Calculated properties

tetragonal TiIrRhIn (I-4m2, #119), Sc_Ti defect, on 1 of 8 sublattice sites
functional: PET-OMat-S (machine-learned potential)
substitutional energy: -0.37 eV

tetragonal AgCuHgGeTe4 (I-4, #82), In_Ge defect, on 1 of 4 sublattice sites
functional: DFT-HSE06
substitutional energy: -0.47 eV

tetragonal Hf4SiP (P4/mcc, #124), Ta_Hf defect, on 1 of 16 sublattice sites
functional: DFT-PBEsol
substitutional energy: 0.51 eV

trigonal Mg3RuZn8 (P3m1, #156), Cd_Mg defect (next to 1 Mg, 3 Ru and 12 Zn), on 1 of 9 sublattice sites
functional: DFT-r2SCAN
substitutional energy: 0.76 eV